{"compound": "orthorhombic GeSeS", "space_group": "#24", "method": "the study of doping limits (r2SCAN+rVV10, against HSE06's band edges)", "p-type pinning level E_pin − E_VBM [eV]": 0.07}
{"compound": "MgHgSe2", "space_group": "I-42d", "method": "the study of doping limits (r2SCAN+rVV10, against HSE06's band edges)", "p-type pinning level E_pin − E_VBM [eV]": 0.29, "n-type Fermi-level pinning position below the conduction band edge [eV]": -0.203}
{"compound": "MgCdSe2", "space_group": "Pna21", "method": "the study of doping limits (r2SCAN, against HSE06's band edges)", "p-type pinning level E_pin − E_VBM [eV]": 0.07, "n-type Fermi-level pinning position below the conduction band edge [eV]": -0.49, "larger of the n-type and p-type doping limits [eV]": 0.07}
{"compound": "BiScSe3", "space_group": "R3m", "method": "the study of doping limits (r2SCAN+rVV10, against HSE06's band edges)", "p-type pinning level E_pin − E_VBM [eV]": -0.23, "n-type Fermi-level pinning position below the conduction band edge [eV]": 0.72}
{"compound": "monoclinic BiSnSe2Br", "space_group": "#12", "method": "the study of doping limits (r2SCAN+rVV10, against HSE06's band edges)", "p-type pinning level E_pin − E_VBM [eV]": 0.03}
{"compound": "orthorhombic HgInPSe", "space_group": "#31", "method": "the study of doping limits (r2SCAN, against HSE06's band edges)", "p-type pinning level E_pin − E_VBM [eV]": 0.91, "n-type Fermi-level pinning position below the conduction band edge [eV]": -0.42, "minimum of the electron and hole doping limits [eV]": -0.42}
{"compound": "rhombohedral CaBi2Te4", "space_group": "#166", "method": "the study of doping limits (r2SCAN+rVV10, against HSE06's band edges)", "p-type pinning level E_pin − E_VBM [eV]": 0.52}
{"compound": "MgBeSe2", "space_group": "I-42d", "method": "the study of doping limits (r2SCAN+rVV10, against HSE06's band edges)", "p-type pinning level E_pin − E_VBM [eV]": -0.12, "n-type Fermi-level pinning position below the conduction band edge [eV]": 0.39}
{"compound": "magnesium aluminium oxide spinel", "method": "the study of doping limits (r2SCAN, against HSE06's band edges)", "p-type pinning level E_pin − E_VBM [eV]": 2.44}
{"compound": "rhombohedral InNbO3", "space_group": "#160", "method": "the study of doping limits (r2SCAN, against HSE06's band edges)", "p-type pinning level E_pin − E_VBM [eV]": -0.04, "n-type Fermi-level pinning position below the conduction band edge [eV]": 1.25}
{"compound": "rhombohedral MgIn2Te2S2", "space_group": "#166", "method": "the study of doping limits (r2SCAN+rVV10, against HSE06's band edges)", "p-type pinning level E_pin − E_VBM [eV]": 1.30}
{"compound": "beta-hafnium oxyphosphate", "method": "the study of doping limits (r2SCAN, against HSE06's band edges)", "p-type pinning level E_pin − E_VBM [eV]": 0.97, "n-type Fermi-level pinning position below the conduction band edge [eV]": 1.13}